## YNi2B2 (C2/c)
DFT-PBEsol results
theoretical band gap: 0.0 eV